Calculations on a surface Ga atom (bonded to 3 As, and to O of the adsorbate; 0.6 Å below the adsorbate-free surface's top heavy atom) beside intact adsorbed MoO2Cl2 on clean In0.5Ga0.5As(110) surface (at a coverage of 0.69/nm²) with r2SCAN+rVV10 (remark: the alloy is an ordered stand-in) yield a shortest Ga–As bond of 2.45 Å, a largest bonded Ga–As distance of 2.46 Å and a d(Ga–O_ads) of 2.06 Å.